Calculated properties

Formula; System; Method; Result
chlorine-passivated Si(100)-2×1 surface with one chlorine atom on each dimer atom; etch step (*Si)2(*SiCl)SiCl + HF(g) → (*Si)2SiClF + *SiHCl (HF breaking the Si-Si dimer bond), periodic slab with a lateral area of 1.18 nm²; r2SCAN+rVV10; "newly formed Si–F bond distance in the product state 1.60 Å; newly formed Si–H bond distance in the product state 1.50 Å"
α-cristobalite SiO2(101) with 4.9 single silanols per nm²; etch step (*O)3Si(CF3) + HF(g) → (*O)3SiF + CHF3(g) (HF replacing CF3), 1.63 nm² cell; r2SCAN+rVV10; newly formed Si–F bond distance in the product state 1.58 Å